Computed values

Formula  Space group  System  Functional  Remark  Result
tetragonal NiCu2Al  P4/mmm, tetragonal  -  PBEsol  without LO-TO splitting  highest optical phonon frequency at Γ 321 cm-1
fcc gold  -  (111) in-plane biaxial strain of -1.5%  r²SCAN+rVV10  -  ρλ figure of merit for basal-plane transport 8.346 10⁻¹⁶ Ω m²; c-axis resistivity–mean free path product 8.564 10⁻¹⁶ Ω m²; mean in-plane stress σ_∥ (positive = tensile) -2.495 GPa
tetragonal Ga2AlBN4  P-42m, tetragonal  (001) in-plane biaxial strain of -0.75%  MS2  -  volume per atom 9.7 Å³ per atom
rhombohedral In2Sb2S3Se3  R3m, rhombohedral  -  HSE06+D3(BJ)  without LO-TO splitting  highest optical phonon frequency at Γ 290 cm-1
monoclinic In4N2PAs  Pm, monoclinic  -  HSE06  -  min. optical phonon freq. at Γ (imag. as negative) 44.13 cm-1
BaPt3  R-3m  -3% uniaxial strain along [11-20]  HSE06  -  mean density of states in a window of roughly ±0.2 eV centred on E_F 0.323 states/eV per atom; average Fermi velocity 7.657 10⁵ m/s; energy relative to the unstrained structure 19.56 meV atom⁻¹; uniaxial stress (+ tensile, − compressive) -8.388 GPa
orthorhombic MnPt5  Cmmm, orthorhombic  -  HSE06  -  min. optical phonon freq. at Γ (imag. as negative) 97.73 cm-1
Co2PtPdSi2  P4mm  -  r2SCAN  -  volume per atom 12.5 Å³ per atom
orthorhombic TaNb2Mn  Immm, orthorhombic  constrained to the HfNb2Mn lattice  HSE06  without LO-TO splitting  highest optical phonon frequency at Γ 261 cm-1
BaAuSi3  I4mm  -  SevenNet-0 (machine-learned potential)  -  shear modulus (VRH average) 15.68 GPa; VRH Young's modulus 44.04 GPa; C11 93.45 GPa; C12 68.13 GPa; C13 64.93 GPa; C33 108.2 GPa
SrAl2SnO6  R-3  -  HLE17  -  hole effective mass (harmonic mean over directions) 2.602 m_0
VWCN  P3m1  -0.8% uniaxial strain along [11-20]  PBEsol  doubtful  ρ(300 K) 21.4 μΩ·cm
monoclinic Si2SO3  C2, monoclinic  -  r²SCAN+D3(BJ)-ATM  -  direction-averaged optical dielectric constant 2.773; direction-averaged n(0) 1.665
tetragonal Au2HgGeTe4  I-42m, tetragonal  -  vdW-DF-cx  -  mean density of states in a window of roughly ±0.2 eV centred on E_F 0.162 states/eV per atom
rhombohedral ordered Cs1.5Li1.5P  R-3m, rhombohedral  -  r²SCAN+D3(BJ)-ATM  -  formation energy -0.57 eV/atom
CaZn7O8  P3m1  -  PBEsol  without LO-TO splitting  highest optical phonon frequency at Γ 543 cm-1
Ga4Se3S  P63mc  +1.2% biaxial strain in the (0001) plane  SevenNet-0+D3(BJ) (machine-learned potential)  -  energy relative to the unstrained structure 2.013 meV atom⁻¹; mean in-plane stress σ_∥ (positive = tensile) 1.099 GPa
tetragonal IrAlO4  I41md, tetragonal  -  r2SCAN  -  formation energy -1.88 eV/atom
rhombohedral Zr2CN  R-3m, rhombohedral  -  LAK  -  mean density of states in a window of roughly ±0.2 eV centred on E_F 0.234 states/eV per atom; average Fermi velocity 8.806 10⁵ m/s
tetragonal Al3NAs2  I-4m2, tetragonal  at p = 8 GPa  WC  -  calculated minimum direct band gap 0.497 eV
tetragonal lithium orthoniobate  I4/mmm, tetragonal  at p = 3 GPa  HSE06  -  calculated minimum direct band gap 2.695 eV
monoclinic Zn2SnTe2Se2  P2, monoclinic  -  N12  -  calculated energy band gap 0.00 eV
rhombohedral CdHg3S2Te2  R3m, rhombohedral  -  Stillinger-Weber (force field)  -  shear modulus (VRH average) 18.26 GPa; VRH Young's modulus 48.97 GPa; C11 75.45 GPa; C12 39.09 GPa; C13 37.32 GPa; C33 83.97 GPa
tetragonal KAu2SbSe4  I-42m, tetragonal  -  PBEsol  -  volume per atom 26.5 Å³ per atom
tetragonal Pd2Au2Sn  I4/mmm, tetragonal  constrained to the Pd2Au2Al lattice  r²SCAN+SOC  -  calculated energy band gap 0.00 eV
CsAuZnTe2  Cmme  -  r²SCANh  -  calculated energy band gap 2.23 eV
Be2GeSiP4  I-4  -  PBEsol  without LO-TO splitting  highest optical phonon frequency at Γ 616 cm-1
tetragonal TaRhPtPd  I-4m2, tetragonal  -  r2SCAN  -  mean density of states in a window of roughly ±0.2 eV centred on E_F 0.547 states/eV per atom; average Fermi velocity 4.189 10⁵ m/s; unscreened plasma energy averaged over polarisation directions 4.812 eV; Drude plasma frequency for light polarized in the basal plane 4.626 eV; bare c-axis plasma frequency ω_p,c 5.164 eV; ρ_0λ averaged over transport directions 11.93 10⁻¹⁶ Ω m²
hexagonal Ba2PdAuP2  P-6m2, hexagonal  at p = 4 GPa  LDA  doubtful: the average over energy may be far from the value at the Fermi level itself, and can even change the other way  mean density of states in a window of roughly ±0.2 eV centred on E_F 0.236 states/eV per atom
cubic TiTa2Mo  Fm-3m, cubic  -  PBEsol  without LO-TO splitting  highest optical phonon frequency at Γ 233 cm-1
trigonal Ga4AlBP6  P3m1, trigonal  -  GFN1-xTB (tight binding)  without LO-TO splitting  highest optical phonon frequency at Γ 644 cm-1
hexagonal Nb4Cu3  P6/mmm, hexagonal  -  TASK  -  mean density of states in a window of roughly ±0.2 eV centred on E_F 0.808 states/eV per atom